Calculated properties

monoclinic Pd5Fe2 in No. 15 | PBEsol | density of states within about 0.4 eV of the Fermi level: 0.841 states/eV per atom | spin polarisation near the Fermi level: -55.15 % | shear modulus (Hill average): 61.97 GPa | Young's modulus (Hill average): 167.7 GPa | largest spin moment on one atom: 3.187 μB | Poisson's ratio (Hill average): 0.353